compound  case  method  mean Z* of Pr [e]  mean Z* of Hf [e]  mean Z* of Zr [e]  mean Z* of O [e]
vacancy-compensated Pr-doped Hf0.5Zr0.5O2 (monoclinic, P21/c) with 18.8% Pr on cation sites and 4.69% vacancies on O sites  0 GPa, Hf13Zr13Pr6O61 quasirandom supercell, single configuration  r²SCAN+rVV10  4.13  5.10  5.14  -2.59